Task: estimate the HSE result for the V(O)–Sr(Hf) complex in HfZrO₄ in Pc, monoclinic (polar orthorhombic phase, Hf and Zr in alternate (001) planes, charge -1, spin 1/2, on the O site with 2 Hf and 1 Zr at a mean 2.11 Å, about C1 symmetry, nucleus: Zr with 6 O at 2.03 to 2.24 Å, with the most spin) (remark: the isotropic part is numerically unsure by about 3 MHz; the isotropic part lacks core polarization).
Answer: isotropic ⁹¹Zr HFCC -107 MHz

Q: What does PBEsol on HSE06 geometries give for the N(O)–Mg(Zr) complex in monoclinic ZrO₂ in P2₁/c, monoclinic (charge 0, spin 1/2, on the O site with 3 Zr at a mean 2.09 Å, about C1 symmetry, nucleus: Zr with 6 O at 2.11 to 2.22 Å and 1 N at 2.24 Å, 2.24 Å from the atom with the most spin) (remark: the isotropic part is numerically unsure by about 3 MHz; the isotropic part lacks core polarization)?
A: The isotropic ⁹¹Zr HFCC is 12.6 MHz.

Task: estimate the r2SCAN on HSE06 geometries result for F on O's site next to a vacancy of O in ZrSiO4 in I41/amd (charge 0, spin 1/2, about Cs symmetry, nucleus: Zr with 6 O at 2.11 to 2.27 Å and 1 F at 2.28 Å, 3.07 Å from the atom with the most spin) (remark: hardly checked against measurements for such a metal; this charge is never the stable one; much of the isotropic part may be the PAW potential's error; the isotropic part is numerically unsure by about 3 MHz; the orbital term is left out, and may be large; the isotropic part lacks core polarization; in a test radical the isotropic part was over 25% off the all-electron value).
Answer: isotropic ⁹¹Zr HFCC -44.9 MHz